{"formula": "monoclinic HfO2", "sg": "P21/c", "case": "(Cu_i–Sr_Hf) defect complex, charge 0, spin 1/2, about C1 symmetry, nucleus: Hf with 7 O at 2.04 to 2.29 Å, 3.77 Å from the atom with the most spin", "xc": "DD-PBE0 on HSE06 geometries", "Voronoi spin population of the atom [electrons]": 0.003}
{"formula": "4H-SiC", "case": "(F_C–As_Si) defect complex, 4H polytype, charge +1, spin 1/2, on the hexagonal site of Si and the quasi-cubic site of C, about C1 symmetry, nucleus: Si with 4 C at 1.88 to 1.89 Å, 2.94 Å from the atom with the most spin", "xc": "DD-PBE0 on HSE06 geometries", "Voronoi spin population of the atom [electrons]": 0.027}